First-principles data

[WC] Ga2LiRu (Fm-3m): electronic DOS in a window of about ±0.2 eV centered on the Fermi energy = 0.420 states/eV per atom, ⟨vF⟩ = 7.084 10⁵ m/s
[r2SCAN meta-GGA] MgNY3 (Pm-3m): mean atomic volume = 23.2 Å3/atom
[HSE06 hybrid DFT] B4GaP4Sb (I-4): computed bandgap = 1.69 eV
[DFT (PBEsol)] Al3Ga4N7 (R3m), constrained to the Sc4Al3N7 lattice: computed bandgap = 0.95 eV